AlN (aluminum nitride), (Sc_{Al}–Zr_{Al}) defect complex, charge -1, spin 1, about Cs symmetry, nucleus: Al with 4 N at 1.83 to 1.90 Å, 3.24 Å from the atom with the most spin, mean of 2 alike
functional: HSE
remark: the isotropic part lacks core polarization
smallest-magnitude principal value of the ²⁷Al hyperfine tensor: 10.7 MHz
intermediate-magnitude principal component of A(²⁷Al): 11.3 MHz
largest-magnitude principal component of A(²⁷Al): 13.2 MHz

α-Al2O3 [R-3c], Mn on Al's site, charge 0, spin 2, about C1 symmetry, nucleus: Al with 6 O at 1.85 to 1.97 Å, 2.81 Å from the atom with the most spin
functional: HSE
remark: the isotropic part lacks core polarization
smallest-magnitude principal value of the ²⁷Al hyperfine tensor: 1.59 MHz
intermediate-magnitude principal component of A(²⁷Al): 1.61 MHz
largest-magnitude principal component of A(²⁷Al): 4.35 MHz